Simulation summary

## Se2W, Se primary knock-on atom (PKA), 2H, bonded to 3 W, 150 atoms at 0 K, r2SCAN+rVV10 lattice, kick [0.7 0.3 -1 0.48], 31° off bond, 0.9 Å impact parameter with the Se atom 4.6 Å ahead, one run after a 67.5 eV kick
r²SCAN molecular dynamics results
PKA displacement magnitude Δr(t = 61.02 fs): 4.40 Å
PKA displacement magnitude Δr(t = 93.95 fs): 5.52 Å
PKA displacement magnitude Δr(t = 140.2 fs): 5.96 Å
PKA displacement magnitude Δr(t = 206.88 fs): 4.61 Å
PKA displacement magnitude Δr(t = 308.22 fs): 4.21 Å
PKA displacement magnitude Δr(t = 463.01 fs): 4.57 Å

## O2Si, Si primary knock-on atom (PKA), low-quartz structure, struck atom bound to 4 O, 0 K box of 180 atoms, launched with 46.9 eV of kinetic energy ca. 3° off the [0001] direction and 42° off a direct hit on a bonded atom, O lying 4.3 Å ahead at a lateral offset of 0.9 Å, one simulation
r²SCAN molecular dynamics results
PKA displacement magnitude Δr(t = 3.77 fs): 0.65 Å
PKA displacement magnitude Δr(t = 5.08 fs): 0.85 Å
PKA displacement magnitude Δr(t = 7.19 fs): 1.16 Å
PKA displacement magnitude Δr(t = 11.07 fs): 1.69 Å
PKA displacement magnitude Δr(t = 16.87 fs): 2.44 Å
PKA displacement magnitude Δr(t = 24.18 fs): 3.29 Å